ZrNb2C2 (R-3m) / MACE-MPA-0 (machine-learned potential) / softest optical mode frequency at q = 0 (negative if unstable): 118.9 1/cm
BaCF (C2/m), biaxially strained by -1.2% in the (001) plane / DFT (PBEsol) / static k value: 8.8
YHfNb2Ge2 (P4mm) / PBEsol+DMFT / largest screened d-shell local moment in the paramagnetic phase: 0.109 μB / max. instantaneous d moment: 1.720 μB / mass enhancement m*/m: 1.050
Ga3Al2As2Sb3 (R3m) / DFT (r2SCAN) / hole effective mass (harmonic mean over directions): 0.138 m_e
Nb3Te2 (I4/mmm), biaxially strained by +1% in the (001) plane / HSE06+D3(BJ) (remark: without LO-TO splitting) / highest optical phonon frequency at Γ: 291 1/cm
ordered TiIn0.5Al0.5 (I-4m2) / WC / volume: 17.4 A^3/atom
In2S3 (I41md) / TASK / calculated bandgap: 3.23 eV; vs measured: In2S3 (I41/amd): band gap 2.1 eV
Zr4Al5B3 (P-6m2) / TM / formation energy per atom: -0.41 eV/atom
BeCd2STe2 (I-4m2) / rSCAN / formation energy per atom: -0.56 eV/atom
LaZrN2 (R-3m), with the lattice vectors of YZrN2 / DFT (PBEsol) / bulk resistivity at room temperature: 11.6 μΩ cm
Ca3BeN2O (P4/mmm) / mTASK (remark: doubtful) / CBM effective mass: 0.48 m_e
Cs2ZrI6 (Fm-3m) / hybrid DFT (HSE06) / ρ: 4.373 g cm⁻³ / mean nearest-neighbour distance: 3.164 Å / a-axis lattice constant: 11.93 Å / mean distance d_avg of the 6 nearest atoms from the Zr site: 2.862 Å; vs measured: a = 11.613 Å (K2PtCl6 type)
SiO2 (C2), -0.8% biaxial strain in the (010) plane / r²SCAN+rVV10 / calculated bandgap: 6.21 eV; vs measured: unstrained SiO2 (phase not stated): band gap 9.0 eV (300 K)
HfW2O8 (P-3m1), -0.8% biaxial strain in the (0001) plane / r²SCAN+D3(BJ) / calculated lowest direct band-gap energy E_dir: 4.290 eV
Y3AlGeO8 (Cm) / DFT (r2SCAN) / softest optical mode frequency at q = 0 (negative if unstable): -124.0 1/cm / mean high-frequency relative permittivity: 3.743 / polarization-averaged long-wavelength refractive index: 1.935
YGaTe2 (Amm2) / PET-MAD-S 1.6 (machine-learned potential) / formation energy per atom: -1.12 eV/atom
Bi2ScAlO6 (R3), biaxially strained by -0.75% in the (0001) plane / DFT (r2SCAN) / softest optical mode frequency at q = 0 (negative if unstable): 77.77 1/cm / mean high-frequency relative permittivity: 5.531 / polarization-averaged long-wavelength refractive index: 2.352 / optical anisotropy Δn (n_e − n_o): -0.060
FeRh3Al2 (P4/mmm), -1.5% uniaxial strain along [100] / DFT (PBEsol) / softest optical mode frequency at q = 0 (negative if unstable): 120.0 1/cm
AcZn2PN4 (I-42m) / PET-MAD-S 1.6+D3(BJ) (machine-learned potential) / volume: 12.2 A^3/atom
In2AgZn (Pm) / DFT (PBEsol) / bulk modulus: 63 GPa
Hf4S3Se3Te2 (P3m1) / rVV10 / formation energy per atom: -1.29 eV/atom
TeAsCl (P63mc), uniaxial strain ε = -1.2% along [1-100] / r²SCAN+D3(BJ) / volume: 26.6 A^3/atom
PbZn4S4Te (R3m), on the lattice of CdZn4S4Te / DFT (PBEsol) (remark: without LO-TO splitting) / highest optical phonon frequency at Γ: 368 1/cm
TaTiVN3 (P-6) / optB88-vdW / density of states within about 0.2 eV of the Fermi energy: 0.264 states/eV per atom
In4P2AsSb (R3m) / DFT (r2SCAN) / softest optical mode frequency at q = 0 (negative if unstable): 32.39 1/cm / lattice thermal conductivity (κ_xx + κ_yy + κ_zz)/3 at room temperature: 13.64 W/mK / phonon thermal conductivity perpendicular to the c-axis at room temperature: 15.32 W/mK / average κ_L at room temperature (isotopically pure): 13.69 W/mK
Cs2MgPbSe4 (I-42m), with the lattice vectors of Cs2MgPbTe4 / hybrid DFT (HSE06) (remark: without LO-TO splitting) / highest optical phonon frequency at Γ: 232 1/cm
SrAg2Se2 (I4/mmm) / MS0 / volume: 23.4 A^3/atom
Ti6In2N (Fm-3m) / WC / volume: 15.8 A^3/atom
CaCdZn2S4 (Amm2) / MACE-MPA-0+D3(BJ) (machine-learned potential) / volume: 23.3 A^3/atom
AuInPd2 (P4mm) / MACE-MPA-0 (machine-learned potential) (remark: doubtful: the cell is unstable against strain in DFT) / elastic stiffness coefficient c11: 108.9 GPa / elastic stiffness coefficient c12: 109.2 GPa / elastic stiffness coefficient c13: 90.80 GPa / elastic stiffness coefficient c33: 203.2 GPa / elastic stiffness coefficient c44: 31.03 GPa
Y2Au2Te (P-6m2) / WC / density of states within about 0.2 eV of the Fermi energy: 0.972 states/eV per atom
In2Ga2SSe3 (Cm) / r²SCAN+D3(BJ) / formation energy per atom: -0.68 eV/atom